{"formula": "SnGeSeTe(11-20) slab", "sg": "R3m, No. 160", "case": "film thickness 6.3 Å", "xc": "HSE06@PBE", "ionization potential [eV]": 4.73}
{"formula": "Sb2Ge3O9", "case": "Si substituting for Ge in a sheet, 1 in 6", "xc": "PBEsol+D3", "ionization potential [eV]": 6.09}
{"formula": "GaAlAsSb", "sg": "P3m1, No. 156", "xc": "PBE+D3(BJ)", "atomic volume [Å^3/atom]": 26.5}
{"formula": "K2NbSbO6", "sg": "Fm-3m, No. 225", "xc": "GGA-PBE", "computed largest energy gap near the Fermi level [eV]": 2.000, "computed energy gap between occupied and unoccupied states [eV]": 2.000}
{"formula": "TiNbSi2", "sg": "Immm, No. 71", "xc": "GGA-PBEsol", "average DOS within approximately ±0.2 eV of the Fermi level [states/eV per atom]": 0.478, "⟨v_F⟩ [10⁵ m/s]": 5.418}
{"formula": "LiCu2P2(1 0 0) slab", "sg": "I4/mmm, No. 139", "case": "film thickness 7.8 Å", "xc": "GGA-PBE", "surface formation energy [J/m²]": 0.68}
{"formula": "InAl2P2As(1 0 0) slab", "sg": "Imm2, No. 44", "case": "film thickness 8.0 Å", "xc": "GGA-PBEsol", "surface formation energy [J/m²]": 0.80}
{"formula": "BaTiSi3O9", "sg": "P-6c2, No. 188", "xc": "HSE", "computed largest energy gap near the Fermi level [eV]": 4.872, "computed energy gap between occupied and unoccupied states [eV]": 4.872}